Compound	Symmetry	System	Theory	Remark	Result
MoO2Cl2 adsorbed on GaN(0001), with three Cl for every four top Ga atoms	-	coverage 0.95 per nm², intact	r2SCAN+rVV10	distant slab atoms move, so it may depend on the cell's size; the slab has an unscreened polarization field	net charge of the adsorbed species by Bader partitioning -0.08 e; E_vac(after adsorption) − E_vac(before adsorption) 0.20 eV
gallium arsenide (GaAs)	-	(As_Ga + Ga_As) complex, charge +1, spin 1/2, about Cs symmetry, nucleus: As with 3 As at 2.47 Å and 1 Ga at 2.52 Å, part of the defect, 2.52 Å from the atom with the most spin	r2SCAN on HSE06 geometries	probably depends on the cell's size; sensitive to the k-mesh; the isotropic part lacks core polarization; in a test radical the isotropic part was over 25% off the all-electron value	A_iso(⁷⁵As) -21.2 MHz; b(⁷⁵As) (anisotropic hf term, A∥ = a + 2b) 0.47 MHz
amorphous indium gallium zinc oxide with an atomic ratio of In:Ga:Zn = 2:3:1	-	O atom (bonded to 3 Ga at 1.82 to 1.91 Å), quenched sample no. 6, free of defects	DFT-r2SCAN	such values missed their lab check; a learned potential made the glass	¹⁷O quadrupole coupling C_Q (eQV_zz/h) 5.10 MHz; EFG asymmetry parameter η 0.38
RhF6* on Al-precovered Rh(111), 11.9 Al nm⁻²	-	in-plane cell area 1.01 nm²	optB88-vdW//rev-vdW-DF2	the same calculation in rev-vdW-DF2 missed its lab check on clean surfaces; it may split as it lands; the search may have missed a lower arrangement of the layer	adsorbate binding energy (negative = attractive) -9.01 eV; adsorption energy relative to that on the clean surface (positive = destabilized) -4.71 eV
gaseous PMe2(SiMe3)	-	name: dimethyl(trimethylsilyl)phosphine	ωB97X-D3(BJ)	-	Hirshfeld charge of the phosphorus atom -0.01 e; stockholder (Hirshfeld) charge on each methyl ligand -0.02 e; Hirshfeld charge on the trimethylsilyl ligand 0.06 e
O vacancy with added H and F near the interface of nitrided SiO2 on the polar faces of 4H-SiC	-	0.9 Å into the amorphous SiO2 from interface 1, the Si face, (0001), of 4H-SiC against nitrided SiO2	DFT-HSE06	one site in one model; not checked against measurements	passivation reaction energy (negative if exothermic) exchanging atoms with H2 molecules and F2 molecules (Fermi level at mid-gap of 4H-SiC) -5.17 eV; passivation reaction energy (negative if exothermic) from HF (Fermi level at mid-gap of 4H-SiC) -2.26 eV
niobium disilicide (NbSi2)	P6222, No. 180	interstitial titanium (Ti_i) diffusion	RPBE on r2SCAN geometries	not checked against measurements	energy barrier for migration parallel to [001] 0.47 eV; migration barrier in all three dimensions 0.65 eV; solution energy at the highest saddle point, relative to bulk Ti 4.23 eV
substrate-free HfO2 film with a thickness of 8 cation layers, cut parallel to the (101) plane of the polar Pca21 crystal	-	polar axis along c, 3 O per surface replaced by 2 F each, per 36 Å² cell	r2SCAN+rVV10	not checked against measurements; it may have no barrier to the lower form; only metastable	relative polar displacement (film center/bulk, along P_bulk) 63 %; relative cation–anion displacement at the centre of the film (positive for cations shifted towards the positive surface) 0.097 angstrom
rutile titanium dioxide	P42/mnm, No. 136	V_Ti, M_tot = 0 μ_B at q = -2, M_tot = 1 μ_B at q = -3, metastable state at q = -3	HISS	one charge is never the lowest (negative U); depends on the cell's size; this method missed its lab check	E(-2/-3) - E_VBM 3.34 eV; E_CBM - E(-2/-3) 0.81 eV
β-Si3N4(0001) with 6.0 NH2 and 6.0 NH per nm²	-	band of the antisymmetric Si-N stretch of NH2 bonded to two Si (mixed with the bend of NH bonded to two Si; 2 modes per cell) at the reacting site after the step N-MoF5* + N2H4 → N-MoF4(NHNH2)* + HF (earlier: MoF6 binds at N-H and loses F as HF; one surface proton had also moved), 1.5 nm² cell	r2SCAN+rVV10	such values missed their lab check in r2SCAN+rVV10; the product may have lower forms; less sure, as it couples to atoms that were held	harmonic band position averaged over modes with intensities as weights 735 cm^-1; harmonic wavenumber after deuteration (H → D) 621 cm^-1
diamond-cubic Ge	Fd-3m	Bi on Ge's site next to Bi on Ge's site, in its lowest form at each charge	DFT-HSE06	-	hydrostatic strain-induced shift in formation energy for charge state q = 0 at ΔV/V = -1.5% 213 meV; hydrostatic strain-induced shift in formation energy for charge state q = 0 at ΔV/V = +1.5% -209 meV; formation energy relative to the unstrained crystal at -2% biaxial strain in the (001) plane, most stable orientation, defect charge 0 352 meV; formation energy relative to the unstrained crystal at +2% biaxial strain in the (001) plane, most stable orientation, defect charge 0 -382 meV; strain-induced shift in formation energy for the lowest-energy defect orientation, uniaxial stress along [110], -1% strain, q = 0 76 meV; strain-induced shift in formation energy for the lowest-energy defect orientation, uniaxial stress along [110], +1% strain, q = 0 -104 meV
a-ZrO2	-	one triplet O2 molecule	PBE0-D3(BJ) on r2SCAN+rVV10 geometries	not checked against measurements; a learned potential made the glass; the search can miss sites where the gas takes an electron or reacts; in some cells the gas is partly an ion, which semilocal DFT favours, or some of the gas's spin passes to the glass	E(host + gas) − E(host) − E(free gas) at the most stable site (median of 5 cells) 1.08 eV